Calculated properties

At the DFT (r2SCAN) level, brownmillerite dicalcium aluminate shows a density of 3.50 g/cm³, an energy above competing phases of -1 meV/atom and a cohesive energy of 6.15 eV/atom. In the lab, Ca2Al2O5 (Ima2) shows a density of 3.48 g/cm³ (orthorhombic, prepared at 2500 MPa, X-ray density).
At the DFT (r2SCAN) level, CaGa2As2 (P2/m) shows a density of 4.79 g/cm³, an energy above competing phases of 8 meV/atom and a cohesive energy of 3.47 eV/atom. As measured, CaGa2As2 (trigonal) has a density of 4.793 g/cm³ (200 K, calculated from X-ray cell).
According to r2SCAN+rVV10, the rubidium tin arsenide Rb2SnAs2 (Ibam) has a density of 4.07 g/cm³, an energy above competing phases of -7 meV/atom and a cohesive energy of 2.80 eV/atom.
At the r2SCAN+rVV10 level, the calcium platinum phosphide CaPtP (P6_3/mmc) shows a density of 7.48 g/cm³, an energy above competing phases of 31 meV/atom, a cohesive energy of 5.20 eV/atom and a states at Fermi level of 0.46 per eV per atom.
At the r2SCAN+rVV10 level, GeSi2Se6 (C2/c) shows a density of 4.28 g/cm³, an energy above competing phases of 54 meV/atom and a cohesive energy of 3.70 eV/atom.
According to r2SCAN+U, the silver copper gallium oxide Ag2CuGaO4 (P2/m) has a density of 7.24 g/cm³ and an energy above competing phases of 10 meV/atom.
At the r2SCAN+rVV10 level, Li2CdGeTe4 (I-42m) shows a density of 4.82 g/cm³, an energy above competing phases of 15 meV/atom and a cohesive energy of 2.91 eV/atom.
According to DFT (r2SCAN), the hafnium cobalt nitride Hf4CoN2 (Cmcm) has a density of 13.20 g/cm³, an energy above competing phases of -3 meV/atom, a cohesive energy of 6.95 eV/atom and a states at Fermi level of 0.36 per eV per atom.
According to DFT (r2SCAN), fluorite-type Ga2Pt (Fm-3m) has a density of 10.63 g/cm³, an energy above competing phases of -44 meV/atom, a cohesive energy of 4.42 eV/atom and a states at Fermi level of 0.36 per eV per atom.
According to DFT (r2SCAN), the yttrium zirconium nitride YZr3N4 (R-3m) has a density of 6.90 g/cm³, an energy above competing phases of 13 meV/atom, a cohesive energy of 6.99 eV/atom and a states at Fermi level of 0.29 per eV per atom.
At the DFT (r2SCAN) level, La4O4Se3 (Amm2) shows a density of 6.10 g/cm³, an energy above competing phases of -37 meV/atom and a cohesive energy of 6.28 eV/atom. When it is measured, the density is 6.1 g/cm³ (single crystal, X-ray diffraction).
At the r2SCAN+rVV10 level, Al4Se3 (Pnnm) shows a density of 3.77 g/cm³, an energy above competing phases of 255 meV/atom and a cohesive energy of 3.75 eV/atom.
At the DFT (r2SCAN) level, the palladium gold boride Pd4AuB (C2/c) shows a density of 12.28 g/cm³, an energy above competing phases of -4 meV/atom, a cohesive energy of 4.57 eV/atom and a states at Fermi level of 0.30 per eV per atom.
According to r2SCAN+rVV10, the calcium magnesium arsenide Ca2MgAs2 (Cmc2_1) has a density of 3.39 g/cm³, an energy above competing phases of -10 meV/atom and a cohesive energy of 3.75 eV/atom.
At the r2SCAN+rVV10 level, ordered ZnTe0.5Se0.5 (P-4m2) shows a density of 5.56 g/cm³, an energy above competing phases of 25 meV/atom and a cohesive energy of 2.80 eV/atom.
According to DFT (r2SCAN), the yttrium gallium nitride Y4GaN3 (P6_3/mmc) has a density of 5.64 g/cm³, an energy above competing phases of 83 meV/atom, a cohesive energy of 5.79 eV/atom and a states at Fermi level of 0.22 per eV per atom.
According to DFT (r2SCAN), the manganese iron gallium carbide Mn2Fe4Ga2C (P4/mmm) has a density of 7.40 g/cm³, an energy above competing phases of 42 meV/atom, a cohesive energy of 4.36 eV/atom and a states at Fermi level of 0.50 per eV per atom.
According to DFT (r2SCAN), the lithium hafnium hydride LiHf3H8 (Pm-3m) has a density of 9.04 g/cm³, an energy above competing phases of -1 meV/atom, a cohesive energy of 3.82 eV/atom and a states at Fermi level of 0.14 per eV per atom.
According to DFT (r2SCAN), the copper beryllium gallium selenide CuBeGaSe3 (Cc) has a density of 5.21 g/cm³, an energy above competing phases of 26 meV/atom and a cohesive energy of 3.69 eV/atom.
At the r2SCAN+rVV10 level, the lithium calcium nickel phosphide LiCaNi2P2 (P-3m1) shows a density of 4.43 g/cm³, an energy above competing phases of 35 meV/atom, a cohesive energy of 4.33 eV/atom and a states at Fermi level of 0.52 per eV per atom.
According to r2SCAN+U, MgCu2Li2Si4O12 (P-1) has a density of 3.63 g/cm³ and an energy above competing phases of 10 meV/atom.
According to DFT (r2SCAN), the strontium zirconium titanium oxide Sr4ZrTi3O12 (I4mm) has a density of 5.14 g/cm³, an energy above competing phases of 23 meV/atom and a cohesive energy of 6.52 eV/atom.
At the DFT (r2SCAN) level, Ba3NiO4 (R-3c) shows a density of 6.02 g/cm³, an energy above competing phases of 40 meV/atom and a cohesive energy of 5.14 eV/atom.
At the DFT (r2SCAN) level, Mn2CoSn (Imm2) shows a density of 7.91 g/cm³, an energy above competing phases of 142 meV/atom, a cohesive energy of 3.64 eV/atom and a states at Fermi level of 0.56 per eV per atom.